Simulation summary

When Ge₃Sb₂O₉ (space group P6₃/m) is calculated with r2SCAN+rVV10, the heat of formation is -1.69 eV atom⁻¹.

We ran r2SCAN on Na5VO4(SO4) (space group P21) and found that its heat of formation is -2.13 eV atom⁻¹.

We ran PBE on K2PtI6 (space group P4/mnc) and found that its heat of formation is -0.76 eV atom⁻¹.

We ran r2SCAN on NiOsSb₄ (space group P2/m) and found that its heat of formation is -0.09 eV atom⁻¹.

When FeMo₂O₄ (space group I4₁/amd) is calculated with r2SCAN+U, the heat of formation is -1.80 eV atom⁻¹.

When NaVMoO6 (space group Cm) is calculated with r2SCAN, the heat of formation is -2.31 eV atom⁻¹.

We ran r2SCAN on CaZr3Co2Si4 (space group Cm) and found that its heat of formation is -0.72 eV atom⁻¹.

We ran r2SCAN on TcRhSi₂ (space group Pmn2₁) and found that its heat of formation is -0.57 eV atom⁻¹.

We ran r2SCAN on YPt₂Al₂ (space group P4/nmm) and found that its heat of formation is -1.21 eV atom⁻¹.

When D022 VPd3 (space group I4/mmm) is calculated with r2SCAN, the heat of formation is -0.28 eV atom⁻¹.

When EuOsB4 (space group Cmmm) is calculated with r2SCAN, the heat of formation is -0.44 eV atom⁻¹.

When MgPdTe (space group F4̄3m) is calculated with r2SCAN+rVV10, the heat of formation is -0.73 eV atom⁻¹.

We ran r2SCAN on Li₂Ba₄Bi₃ (space group I4/mmm) and found that its heat of formation is -1.01 eV atom⁻¹.

When Cs₂Pt₃Te₂O₁₂ (space group C2/m) is calculated with r2SCAN, the heat of formation is -1.02 eV atom⁻¹.

When WAlSi (space group P3212) is calculated with r2SCAN, the heat of formation is -0.25 eV atom⁻¹.

We ran r2SCAN on Sr₂LuNbO₆ (space group I4mm) and found that its heat of formation is -3.35 eV atom⁻¹.

We ran PBEsol on PaTcP (space group P6₃/mmc) and found that its heat of formation is -0.81 eV atom⁻¹.

We ran r2SCAN on Na2SnTaN3 (space group P63mc) and found that its heat of formation is -0.68 eV atom⁻¹.

When Ca₃AsI₃ (space group I4₁32) is calculated with r2SCAN+rVV10, the heat of formation is -1.76 eV atom⁻¹.

When TiFe₄As₂ (space group P4₂/mnm) is calculated with r2SCAN, the heat of formation is -0.21 eV atom⁻¹.

When MnMo5O12 (space group P-1) is calculated with r2SCAN+U, the heat of formation is -2.03 eV atom⁻¹.

We ran r2SCAN on CaLuNiGe3 (space group Cmmm) and found that its heat of formation is -0.66 eV atom⁻¹.

We ran PBE on Sn₂Mo₃F₁₃ (space group P1̄) and found that its heat of formation is -2.23 eV atom⁻¹.

We ran r2SCAN+D4 on C₂N₂Se (space group Cmcm) and found that its heat of formation is 0.71 eV atom⁻¹.